DFT results

Crystal  Symmetry  System  Theory  Remark  Result
MgMnIn4S8  R3m  -  GGA-PBEsol  doubtful  density of states within about 0.4 eV of the Fermi energy 0.122 states/eV per atom; spin polarisation near the Fermi level 67.26 %
TaCo4Ag  F-43m, no. 216  neutral Ta vacancy, 24-atom host supercell  HSE  -  density of states within about 0.4 eV of the Fermi energy 0.356 states/eV per atom; spin polarisation near the Fermi level -18.98 %; total spin moment per cell 28.01 Bohr magnetons; maximum local spin moment 2.046 Bohr magnetons